Calculated properties

Calculations on a Zn atom (bonded to 3 O; to 4 O without the defect; 3.22 Å from the defect) at an O vacancy (charge 0; the missing O was bonded to 1 In, 1 Ga and 1 Zn; nearest metals Zn at 1.5 Å, Ga at 1.7 Å, In at 2.7 Å, Zn at 3.2 Å and Zn at 3.4 Å) in amorphous In-Ga-Zn-O (In:Ga:Zn = 5:1:6) with DFT (r2SCAN) (remark: not checked against measurements; a learned potential made the glass; it may ionize in a larger cell; with the core hole its sign may differ) yield a Zn 1s BE shift (initial state only) vs. mean Zn BE of the defect-free film of 0.64 eV and a Zn 1s binding energy shift in the initial-state approximation, relative to the same atom without the defect of 0.21 eV.